DFT results

| formula | space group | system | theory | remark | result |
|---|---|---|---|---|---|
| W₂Ir₉Pd | P4/mmm | Cu-on-Pd substitution, substituted fraction x = 1/4 | BEEF-vdW | - | N(E) within ~0.4 eV of EF 0.702 states/eV per atom |
| Hf₂TaSSe₅ | P3m1 | neutral vacancy on the Se sublattice (site 5 of 5), 36-atom supercell | vdW-DF2 | - | N(E) within ~0.4 eV of EF 0.399 states/eV per atom |
| LaPdBi₂ | C2/m | neutral La self-interstitial, 32-atom supercell | BEEF-vdW | - | N(E) within ~0.4 eV of EF 0.515 states/eV per atom |
| InGa₅N₄As₂ | Cm | - | HSE12s | - | N(E) within ~0.4 eV of EF 0.031 states/eV per atom |
| Ge2Si3C3 | Pm | In substituting for Ge (site 2 of 2), 1 in 8 | GGA-PBEsol | - | N(E) within ~0.4 eV of EF 0.126 states/eV per atom |
| Hf2Pt3Se5Te5 | Cm | - | r²SCAN+D3(BJ) | - | N(E) within ~0.4 eV of EF 0.283 states/eV per atom |
| Sc₅CO₅ | C2/m | - | HSEsol | - | N(E) within ~0.4 eV of EF 0.152 states/eV per atom |
| AgSn₅ | Fmmm | neutral antisite Ag on the Sn sublattice (site 2 of 3), 24-atom supercell | HISS | - | N(E) within ~0.4 eV of EF 0.384 states/eV per atom |
| Hf₃Ni₇ | P-1 | Ti-on-Hf substitution (12-fold site), with 16.7% titanium | r²SCAN+SOC | - | N(E) within ~0.4 eV of EF 0.669 states/eV per atom |
| CaPtGe | P2₁3 | - | r²SCAN | - | N(E) within ~0.4 eV of EF 0.275 states/eV per atom; shear modulus (VRH average) 13.14 GPa; polycrystalline Young's modulus (Hill) 37.42 GPa; C11 88.34 GPa; C12 79.60 GPa; C44 26.29 GPa |
| Si₃GeSn₂ | P3m1 | neutral vacancy on the Si sublattice (site 6 of 6), 36-atom supercell | r²SCAN+SOC | doubtful: a label or description may not fit the structure that was computed | N(E) within ~0.4 eV of EF 0.205 states/eV per atom |
| rock-salt NbC | Fm-3m | - | PBEsol+SOC | - | N(E) within ~0.4 eV of EF 0.364 states/eV per atom |
| Zr₃Co₂In₃ | P31m | - | r²SCAN | - | N(E) within ~0.4 eV of EF 0.552 states/eV per atom |
| rhodium metal | Fm-3m | Sn substitutional, substituted fraction x = 1/27 | BEEF-vdW | - | N(E) within ~0.4 eV of EF 1.471 states/eV per atom |
| SrAuAg | Pnma | La substituting for Sr, 1 in 8 | MS1 | - | N(E) within ~0.4 eV of EF 0.404 states/eV per atom |
| Fe₅CoSi₂ | P-4m2 | Ni-on-Co substitution, substituted fraction x = 1/4 | r²SCAN+rVV10 | - | N(E) within ~0.4 eV of EF 0.564 states/eV per atom; electron spin polarization in an energy window around EF -26.95 %; total magnetic moment per cell 48.66 μ_B; largest atomic spin magnetic moment 2.754 μ_B |
| Pd₃Bi₂S₂ | C2/m | Mn-on-Pd substitution (site 2 of 3), substituted fraction x = 1/12 | r²SCAN | - | N(E) within ~0.4 eV of EF 0.318 states/eV per atom; electron spin polarization in an energy window around EF -4.48 %; total magnetic moment per cell 3.21 μ_B; largest atomic spin magnetic moment 3.454 μ_B |
| Ti₆PdAu | Pm-3 | neutral vacancy on the Pd sublattice, 32-atom supercell | optB88-vdW | - | N(E) within ~0.4 eV of EF 1.266 states/eV per atom |
| MgFeBi2O6 | R3 | Sc substituting for Mg, 1 in 4 | r²SCAN+rVV10 | - | N(E) within ~0.4 eV of EF 0.070 states/eV per atom; electron spin polarization in an energy window around EF 0.58 %; total magnetic moment per cell 17 μ_B; largest atomic spin magnetic moment 3.976 μ_B |
| ZrIr₅P | P4/mmm | Nb-on-Zr substitution, substituted fraction x = 1/4 | HSE | - | N(E) within ~0.4 eV of EF 0.340 states/eV per atom |
| Sc₃SiTe₂ | C2/m | Ge-on-Si substitution, substituted fraction x = 1/6 | GGA-PBEsol | - | N(E) within ~0.4 eV of EF 0.396 states/eV per atom |
| gamma-TiAl | P4/mmm | Ni substituting for Al, 1 in 16 | r²SCAN | - | N(E) within ~0.4 eV of EF 0.846 states/eV per atom |
| Sn₂HgSeTe₂ | C2 | - | GGA-PBEsol | - | N(E) within ~0.4 eV of EF 0.391 states/eV per atom |
| Be₃CuSe₂Te₂ | C2 | - | MGGAC | - | N(E) within ~0.4 eV of EF 0.481 states/eV per atom |